First-principles data

Task: estimate the r²SCAN+U shifted to the HSE06 gap result for trigonal silver cobalt scandium chloride AgCoScCl₆ in P3̄1c.
Answer: n∞ 1.90, ε_inf 3.60, refractive index n (λ = 589 nm) 1.94, long-wavelength Δn 0.017, 589 nm birefringence 0.016 and νd 27

Q: What does r²SCAN+U shifted to the HSE06 gap give for orthorhombic europium iron oxide Eu₃FeO₆ in Cmc2₁?
A: The n∞ is 2.06, the ε_inf is 4.26, the refractive index n (λ = 589 nm) is 2.15, the long-wavelength Δn is 0.072, the 589 nm birefringence is 0.091 and the νd is 13.

Q: What does r²SCAN+rVV10 shifted to the HSE06 gap give for orthorhombic sodium europium magnesium antimonide Na₂EuMgSb₂ in Pmc2₁?
A: The n∞ is 3.04, the ε_inf is 9.22, the refractive index n (λ = 589 nm) is 2.89, the long-wavelength Δn is 0.316, the 589 nm birefringence is 0.239 and the direct absorption edge (α = 1 μm⁻¹) is 1.01 eV.

Task: estimate the r²SCAN+U shifted to the HSE06 gap result for Eu2Co3O8 in C2/m.
Answer: n∞ 2.48, ε_inf 6.15, refractive index n (λ = 589 nm) 2.99, long-wavelength Δn 0.411, 589 nm birefringence 1.149 and direct absorption edge (α = 1 μm⁻¹) 2.23 eV